DFT results

compound	symmetry	theory	remark	result
CeSn3O8	Pm-3m	DFT-r2SCAN	doubtful: the cell and its end members may not have kept one structure	energy relative to the composition-weighted average of CeO<sub>2</sub> and SnO<sub>2</sub> in their Fm-3m forms 100.9 meV/atom
Cs<sub>2</sub>AuH<sub>5</sub>	I4mm	DFT-PBEsol	without LO-TO splitting	highest optical phonon frequency at Γ 2038 cm⁻¹